First-principles data

We ran HSE06 on an N(Si)2(Ga) dangling-bond defect near the interfaces of Si₃N₄ with the polar faces of Al₀.₂₅Ga₀.₇₅N (1.3 Å into the amorphous Si3N4 from interface 1, the metal face, (0001), of Al0.25Ga0.75N against Si3N4) (remark: one site in one model; the carrier is trapped on other atoms nearby; this method missed its lab check; includes rebonding) and found that its ET,vert(0→-1) − EV(Al₀.₂₅Ga₀.₇₅N) is 3.06 eV, its lattice relaxation energy following the vertical 0 → -1 transition is 1.80 eV and its ΔQ between the relaxed geometries of charge states 0 and -1 is 4.8 amu^½ Å.